orthorhombic Cl6 Ge1 Sc4 (Pbam, #55) / r2SCAN+rVV10 / Sc–Ge nearest-neighbor distance 2.54 Å / Sc–Cl nearest-neighbor distance 2.59 Å
Ni7AlSb2P2 (I4/mmm) / r2SCAN meta-GGA / worst-axis resistivity scaling figure of merit ρ_0 × λ 52.8 ×10⁻¹⁶ Ω m²
monoclinic Ni4 Pt1 V1 (P2_1/m, #11) / r2SCAN meta-GGA / plasma frequency ω_p 2.90 eV / r.m.s. Fermi speed 2.02 ×10⁵ m/s / ρ_0λ product 13.3 ×10⁻¹⁶ Ω m² / ω_p,min 2.47 eV / largest principal value of ω_p 3.09 eV / product of bulk resistivity and mean free path (ρ_0λ) along the optimal axis 10.7 ×10⁻¹⁶ Ω m²
orthorhombic Fe4 Si2 Y1 (Pnnm, #58) / r2SCAN meta-GGA / D(E_F) 0.42 per eV per atom
monoclinic Ca1 F5 Ru1 (P2_1/c, #14) / r2SCAN meta-GGA / 4d orbital population per Ru atom (occupied states) 6.0 / centroid of the occupied Ru 4d PDOS (E_VBM = 0) -2.34 eV / 2p orbital population per F atom (occupied states) 5.6 / centroid of the occupied F 2p PDOS (E_VBM = 0) -5.46 eV
cubic Al1 Fe1 Pt1 Ti1 (F-43m, #216) / r2SCAN meta-GGA / largest on-site spin moment (sphere-integrated) 1.96 μ_B
PS2 (C2) / r2SCAN+rVV10 / mean atomic volume 23.0 Å³/atom
tetragonal Eu2 O2 Te1 (I4/mmm, #139) / r2SCAN meta-GGA / stiffness matrix element C11 103 GPa / stiffness matrix element C12 70.9 GPa / stiffness matrix element C13 23.2 GPa / stiffness matrix element C33 72.6 GPa / stiffness matrix element C44 13.8 GPa / stiffness matrix element C66 49.5 GPa
monoclinic Cr1 O8 P2 Sn1 (P2_1/m, #11) / r2SCAN+U / stiffness matrix element C11 99.6 GPa / stiffness matrix element C12 12.6 GPa / stiffness matrix element C13 30.2 GPa / stiffness matrix element C22 121 GPa / stiffness matrix element C23 -15.5 GPa / stiffness matrix element C33 111 GPa
triclinic Fe3 Na7 O8 (P-1, #2) / HSE06 hybrid DFT / calculated band gap 3.69 eV
rhombohedral Pt1 S2 V1 (R-3m, #166) / r2SCAN meta-GGA / calculated band gap 0.00 eV
orthorhombic Mo1 Pd1 Pt1 (Pmmm, #47) / r2SCAN meta-GGA / mean atomic volume 14.9 Å³/atom